First-principles data

crystal; symmetry; theory; result
Mo3ZrMgO12; Pna2_1; r²SCAN; net magnetization 0.00 μB/atom
HgMg2Se3; Cmc2_1; r²SCAN; r2SCAN electronic dielectric constant 5.52